First-principles data

Q: What does DFT-PBEsol give for orthorhombic IrIn2BiO8 in Cmmm, no. 65?
A: The D(E) averaged from about 0.4 eV below to about 0.4 eV above E_F is 0.284 states/eV per atom, the spin polarization around the Fermi energy is 11.39 % and the highest spin magnetic moment among all atomic sites is 0.795 μ_B.

Task: estimate the DFT-r2SCAN result for V6NiBi2 in P-62m.
Answer: D(E) averaged from about 0.2 eV below to about 0.2 eV above E_F 1.065 states/eV per atom, G_Hill 38.74 GPa, polycrystalline Young's modulus (Hill) 106.1 GPa, single-crystal elastic constant C11 191.2 GPa, single-crystal elastic constant C12 124.1 GPa and single-crystal elastic constant C13 105.2 GPa

Task: estimate the DFT-PBEsol result for monoclinic W5Mo7 in P2/m, no. 10 (remark: doubtful: two programs disagree under PBEsol).
Answer: refractive index n (λ = 589 nm) 4.049, optical extinction coefficient at a wavelength of 589 nm 3.782 and optical extinction coefficient at a wavelength of 193 nm 3.390

Task: estimate the SevenNet-0 (machine-learned potential) result for cubic CrIn in Fd-3m, no. 227.
Answer: mean atomic volume 18.3 Å^3/atom

Q: What does HSE06+D3(BJ) give for trigonal V3O4Se2 in P3m1, no. 156?
A: The magnetization M is 0.38 Bohr magnetons per atom.

Task: estimate the WC result for tetragonal Fe3Pt2Ni3 in P-4m2, no. 115.
Answer: D(E) averaged from about 0.2 eV below to about 0.2 eV above E_F 0.966 states/eV per atom, spin polarization around the Fermi energy -58.91 % and highest spin magnetic moment among all atomic sites 2.823 μ_B

Q: What does PET-OMAD-S (machine-learned potential) give for tetragonal Ir2PbB2 in I4/mmm, no. 139?
A: The mean atomic volume is 13.6 Å^3/atom.

Task: estimate the DFT-r2SCAN result for hexagonal Ni5Cu in P-6m2, no. 187.
Answer: D(E) averaged from about 0.2 eV below to about 0.2 eV above E_F 1.222 states/eV per atom, spin polarization around the Fermi energy -75.98 % and highest spin magnetic moment among all atomic sites 0.770 μ_B